Computed values

According to HSE06-D3(BJ)//r2SCAN+rVV10 with a CCSD(T) cluster correction, the etch step (*Si)2SiF2 + H(g) → (*Si)SiHF2 + *Si• (H• breaking the Si-Si back bond; once the site has reacted with 1 F2) on Si(100)-(2×1), with one F on each dimer atom (1.18 nm² cell) (remark: not checked against measurements) has a reaction energy (from the separated reactants to the product) of -1.24 eV.